DFT results

diffusion of the Si vacancy along the (114)[1-10] symmetric tilt grain boundary in C11b WSi2; DFT-PBEsol (remark: not checked against measurements); segregation energy of the defect from the WSi2 lattice interior (negative = trapped at the boundary) -2.10 eV